Computed values

- regular C-C bond with added 2 F near the interface of SiO2 on the polar faces of 4H-SiC (model 4), 1.1 Å into the 4H-SiC from interface 1, the Si face, (0001), of 4H-SiC against SiO2: HSE (remark: one site in one model; the passivant doesn't stay bonded at the defect; the defect moves or rebonds away from this site; this method missed its lab check) isotropic C-13 hyperfine coupling of the atom with the largest spin density, charge state -1 178.6 MHz